Calculated properties

aqueous cleavage of the Si-H bond of Si(OH)-H on an edge of a ten-atom cage cut from silicon and capped with H, as on a (100) face (a cluster model of silicon) by water (helped by NH3), microsolvated by 3 extra waters, 1 mol/L etchant, associative route / ωB97M-V/C-PCM//B3LYP-D4 (remark: this method missed its lab check) / relative Gibbs energy of the pre-reactive complex (25 °C, separated reactants as zero): 23.0 kJ/mol / ΔG‡(TS1) vs. separated reactants (Si–O formation + H transfer, 25 °C): 53.1 kJ/mol / G(first intermediate, adduct) − G(separated reactants) at 25 °C: 40.3 kJ/mol / second-intermediate free energy referenced to the free reactants (bond broken, entering group bonded to the centre, 25 °C): 60.6 kJ/mol / G_rel of the 3rd TS (H transfer, T = 25 °C, zero at separated reactants): 64.5 kJ/mol / free energy of the product complex with respect to the isolated reactants at 25 °C: -51.0 kJ/mol
aqueous oxidation of the Ge-H bond of Ge(SiH₃)₃-H (a SiGe cluster model) by H₂O₂ with F⁻, 3 extra explicit H2O, preassociated etchant at 1 mol/L, concerted oxidation / PBE0-D3(BJ)/SMD//B3LYP-D4 (remark: this method missed its lab check) / relative Gibbs energy of the pre-reactive complex (25 °C, separated reactants as zero): 20.4 kJ/mol / activation Gibbs energy ΔG‡ with respect to separated reactants, Ge–O and H–O bonds forming, Ge–H and O–O bonds breaking, H transfer, 25 °C: 125.4 kJ/mol / free energy of the product complex with respect to the isolated reactants at 25 °C: -320.6 kJ/mol
Si-C scission of Si(OH)₃-CF₃ by HF₂⁻ in water, modelling a low-k film before or after plasma exposure, microsolvated by 3 extra waters, 1 mol/L etchant, associative route / ωB97M-V/SMD//B3LYP-D4 (remark: this method missed its lab check) / relative Gibbs energy of the pre-reactive complex (25 °C, separated reactants as zero): 3.4 kJ/mol / ΔG‡(TS1) vs. separated reactants (Si–F formation + H transfer, 25 °C): 10.7 kJ/mol / G_rel of the intermediate (adduct, 25 °C, separated reactants as reference): -15.2 kJ/mol / Gibbs free energy of TS2 (Si–C bond cleavage with H transfer) relative to the separated reactants at 25 °C: 51.8 kJ/mol / free energy of the product complex with respect to the isolated reactants at 25 °C: -111.9 kJ/mol
the aqueous cleavage of the Ge-N bond of GeF3-NHGe(OH)3 (a cluster model of the oxidised surface of a nitride of Ge) by OH⁻, 3 further explicit waters, etchant at 1 mol/L, associative path / LC-ωPBE-D3(BJ)/SMD//B3LYP-D4 (remark: this method missed its lab check) / relative Gibbs energy of the pre-reactive complex (25 °C, separated reactants as zero): -0.1 kJ/mol / G(first intermediate, adduct) − G(separated reactants) at 25 °C: -32.3 kJ/mol / Gibbs energy ΔG of the 2nd intermediate (addition complex) relative to the infinitely separated reactants at 25 °C: -99.8 kJ/mol / free energy of adduct intermediate IM3 with respect to the isolated reactants at 25 °C: -71.7 kJ/mol / fourth transition-state free energy with respect to infinitely separated reactants (2 hydrogen transfers, 25 °C): -58.0 kJ/mol / ΔG of adduct intermediate IM4 with respect to the separate reactants at 25 °C: -119.7 kJ/mol
the aqueous cleavage of the Si-Si bond of SiF-Si at a corner of a ten-atom cage cut from silicon and capped with H, as on a (111) face (a cluster model of silicon) by acid hydrolysis with H3O⁺, 3 further explicit waters, etchant at 1 mol/L, associative path / r2SCAN-D4/SMD//B3LYP-D4 (remark: this method missed its lab check; a structure keeps a stray imaginary mode; probably too high, as the hydronium must stay beside the bond) / relative Gibbs energy of the pre-reactive complex (25 °C, separated reactants as zero): 35.7 kJ/mol
silicon–oxygen bond rupture by the combined action of HF and H₃PO₄ in water for the Si(CH₃)(OH)₂–OSi(OH)₃ cluster representing a low-k organosilicate, associative reaction path, 1 M etchant as a preformed complex, 3 added explicit waters / ωB97M-V/SMD//B3LYP-D4 (remark: this method missed its lab check) / relative Gibbs energy of the pre-reactive complex (25 °C, separated reactants as zero): 20.4 kJ/mol / ΔG‡(TS1) vs. separated reactants (Si–F formation + H transfer, 25 °C): 66.2 kJ/mol / G_rel of the intermediate (adduct, 25 °C, separated reactants as reference): 54.0 kJ/mol / free energy of the product complex with respect to the isolated reactants at 25 °C: 11.1 kJ/mol
Ge–N bond cleavage in GeF₃-NH₂ (a cluster model of the oxidized germanium nitride surface) by F⁻ in aqueous solution, microsolvated by 3 extra waters, 1 mol/L etchant, associative route / DLPNO-CCSD(T)/CBS//B3LYP-D4 plus ωB97M-V/SMD solvation (remark: this method missed its lab check) / relative Gibbs energy of the pre-reactive complex (25 °C, separated reactants as zero): 25.6 kJ/mol / G(first intermediate, adduct) − G(separated reactants) at 25 °C: 2.4 kJ/mol / Gibbs energy ΔG at 25 °C of transition state 2 (2 hydrogen transfers) referenced to infinitely separated reactants: 24.2 kJ/mol / Gibbs energy ΔG of the 2nd intermediate (addition complex) relative to the infinitely separated reactants at 25 °C: -23.3 kJ/mol / free energy of the third transition state (2 hydrogen transfers) relative to the isolated reactants at 25 °C: -5.5 kJ/mol / free energy of adduct intermediate IM3 with respect to the isolated reactants at 25 °C: -33.6 kJ/mol
Si–N bond cleavage in Si(OH)₃-N(CH₃)SiH₃ (a cluster model of SiCN) by OH⁻ in aqueous solution, microsolvated by 3 extra waters, 1 mol/L etchant, associative route / ωB97M-V/C-PCM//B3LYP-D4 (remark: this method missed its lab check) / relative Gibbs energy of the pre-reactive complex (25 °C, separated reactants as zero): -18.9 kJ/mol / first transition-state free energy referenced to the reactants at infinite separation (silicon–oxygen bond formation, 25 °C): 41.8 kJ/mol / G(first intermediate, adduct) − G(separated reactants) at 25 °C: 14.6 kJ/mol / Gibbs free energy of the second transition state (H transfer) relative to the separated reactants at 25 °C: 40.5 kJ/mol / Gibbs energy ΔG of the 2nd intermediate (addition complex) relative to the infinitely separated reactants at 25 °C: 22.1 kJ/mol / Gibbs free energy of TS3 (Si-N bond cleavage) relative to the separated reactants at 25 °C: 27.1 kJ/mol
aqueous oxidation of the Si-H bond of SiF3-H by peracetic acid with HF, 1 mol dm⁻³ preassociated etchant, 3 further water molecules treated explicitly, oxidation in more than one elementary step / LC-ωPBE-D3(BJ)/SMD//B3LYP-D4 (remark: this method missed its lab check) / relative Gibbs energy of the pre-reactive complex (25 °C, separated reactants as zero): 19.6 kJ/mol / ΔG_TS1 vs. isolated reactants (Si–O bond making plus 3 H transfers, T = 25 °C): 26.8 kJ/mol / G(first intermediate, adduct) − G(separated reactants) at 25 °C: 25.6 kJ/mol / free energy of the Si–F bond-forming/H-transfer transition state TS2 at 25 °C relative to the reactants at infinite separation: 45.7 kJ/mol / Gibbs energy ΔG of the 2nd intermediate (addition complex) relative to the infinitely separated reactants at 25 °C: 38.4 kJ/mol / Gibbs energy of the third transition state relative to the separated reactants (H-O forms, Si-H breaks and O-O breaks, 25 °C): 88.6 kJ/mol
the aqueous cleavage of the W-O bond of WO2(OH)-OWO2OH (a cluster model of WO3) by HF with H3O⁺, 3 further explicit waters, etchant at 1 mol/L, its parts already together, a path on which the metal first binds the new group / PBE0-D3(BJ)/SMD//B3LYP-D4 (remark: this method missed its lab check; includes the metal's uptake of water; the metal may hold too few waters; forms with a further bridge, which can be much lower, were left out) / relative Gibbs energy of the pre-reactive complex (25 °C, separated reactants as zero): -3.3 kJ/mol / ΔG‡(TS1) vs. separated reactants (W–F formation + H transfer, 25 °C): 11.3 kJ/mol / ΔG(INT) relative to isolated reactants (bond unbroken, new metal-bound group other than H₂O, T = 25 °C): -34.1 kJ/mol / free energy of the product complex with respect to the isolated reactants at 25 °C: -12.8 kJ/mol
Si–N bond cleavage in the silicon nitride cluster model Si(NHSiH₃)F₂-NHSiH₃ by HF with HCl in aqueous solution, associative reaction path, 1 M etchant as a preformed complex, 3 added explicit waters / ωB97M-V/C-PCM//B3LYP-D4 (remark: this method missed its lab check) / relative Gibbs energy of the pre-reactive complex (25 °C, separated reactants as zero): 34.0 kJ/mol / ΔG‡(TS1) vs. separated reactants (Si–F formation + H transfer, 25 °C): 40.4 kJ/mol / G(first intermediate, adduct) − G(separated reactants) at 25 °C: -11.5 kJ/mol / Gibbs energy ΔG of the 2nd intermediate (addition complex) relative to the infinitely separated reactants at 25 °C: -11.4 kJ/mol / Gibbs energy ΔG at 25 °C of transition state 2 (2 hydrogen transfers) referenced to infinitely separated reactants: 0.5 kJ/mol / free energy of adduct intermediate IM3 with respect to the isolated reactants at 25 °C: -21.9 kJ/mol
the aqueous cleavage of the Si-Ge bond of Si(GeH3)(SiH3)(OH)-GeH3 (a cluster model of SiGe) by OH⁻, 3 further explicit waters, etchant at 1 mol/L, associative path / ωB97M-V/C-PCM//B3LYP-D4 (remark: this method missed its lab check) / relative Gibbs energy of the pre-reactive complex (25 °C, separated reactants as zero): -17.1 kJ/mol / first transition-state free energy referenced to the reactants at infinite separation (silicon–oxygen bond formation, 25 °C): 31.8 kJ/mol / G(first intermediate, adduct) − G(separated reactants) at 25 °C: -7.9 kJ/mol / second-intermediate free energy referenced to the free reactants (bond broken, entering group bonded to the centre, 25 °C): -29.6 kJ/mol / G_rel of the 3rd TS (H transfer, T = 25 °C, zero at separated reactants): -14.2 kJ/mol / free energy of the product complex with respect to the isolated reactants at 25 °C: -82.2 kJ/mol
Al-N bond cleavage of AlCl₂(H₂O)-NHAl(OH)₂(H₂O) by aqueous H₂O₂ on a path conserving the O-O bond of H₂O₂, with AlCl₂(H₂O)-NHAl(OH)₂(H₂O) a cluster model of AlN, 1 M etchant, 3 more waters treated explicitly, bond from the metal to the incoming group forms first / LC-ωPBE-D3(BJ)/SMD//B3LYP-D4 (remark: this method missed its lab check; includes the metal's uptake of water; the metal may hold too few waters; forms with a further bridge, which can be much lower, were left out) / relative Gibbs energy of the pre-reactive complex (25 °C, separated reactants as zero): -17.5 kJ/mol / ΔG‡(TS1) vs. separated reactants (Al–O formation + H transfer, 25 °C): 19.8 kJ/mol / ΔG(INT) relative to isolated reactants (bond unbroken, new metal-bound group other than H₂O, T = 25 °C): 5.4 kJ/mol / Gibbs free energy change ΔG on going from the separated reactants to the second TS (Al–N scission) at 25 °C: 67.2 kJ/mol / free energy of the product complex with respect to the isolated reactants at 25 °C: -46.7 kJ/mol
aqueous cleavage of the Ge-Si bond of Ge(OH)-Si at a corner of a ten-atom cage cut from silicon and capped with H, as on a (111) face, with Si elsewhere (a cluster model of SiGe) by HF, direct reaction in 1 M etchant without forming an adduct, 3 extra explicit solvent waters / LC-ωPBE-D3(BJ)/SMD//B3LYP-D4 (remark: this method missed its lab check) / relative Gibbs energy of the pre-reactive complex (25 °C, separated reactants as zero): 16.1 kJ/mol / Gibbs energy at 25 °C of the activated complex (formation of Ge–F, rupture of Ge–Si, 4 hydrogen transfers) taking the separated reactants as zero: 171.8 kJ/mol / free energy of the product complex with respect to the isolated reactants at 25 °C: 20.3 kJ/mol
H₂O₂-mediated cleavage of the Si-N bond of the silicon nitride cluster model Si(NH₂)₃-N(SiH₃)₂ in water, the O-O bond of H₂O₂ staying intact, microsolvated by 3 extra waters, 1 mol/L etchant, associative route / PBE0-D3(BJ)/SMD//B3LYP-D4 (remark: this method missed its lab check) / relative Gibbs energy of the pre-reactive complex (25 °C, separated reactants as zero): 4.1 kJ/mol / first transition-state free energy referenced to the reactants at infinite separation (silicon–oxygen bond formation, 25 °C): 54.4 kJ/mol / G(first intermediate, adduct) − G(separated reactants) at 25 °C: -2.8 kJ/mol / Gibbs free energy of the second transition state (H transfer) relative to the separated reactants at 25 °C: 11.1 kJ/mol / Gibbs energy ΔG of the 2nd intermediate (addition complex) relative to the infinitely separated reactants at 25 °C: -1.5 kJ/mol / Gibbs free energy change from the separate reactants to transition state 3 (forming the Si–O bond and transferring H) at 25 °C: 42.2 kJ/mol
aqueous Sc(OH)F(H₂O)-OSc(OH)₂(H₂O) + H₂O₂ reaction (Sc–O cleaved, etchant O–O bond preserved, Sc₂O₃ cluster model), 1 M etchant, 3 more waters treated explicitly, bond from the metal to the incoming group forms first / ωB97M-V/SMD//B3LYP-D4 (remark: this method missed its lab check; includes the metal's uptake of water; the metal may hold too few waters; forms with a further bridge, which can be much lower, were left out) / relative Gibbs energy of the pre-reactive complex (25 °C, separated reactants as zero): -76.3 kJ/mol / first transition-state free energy referenced to the reactants at infinite separation (scandium–oxygen bond formation, 25 °C): -55.7 kJ/mol / relative free energy ΔG of IM1 at 25 °C (bond still intact, new ligand other than water at the metal centre, separated reactants taken as zero): -86.7 kJ/mol / ΔG of the second intermediate vs. separated reactants (bond intact, new ligand other than H2O on the metal, 25 °C): -89.7 kJ/mol / Gibbs free energy of TS3 (Sc-O bond cleavage) relative to the separated reactants at 25 °C: -46.1 kJ/mol / free energy of the product complex with respect to the isolated reactants at 25 °C: -70.2 kJ/mol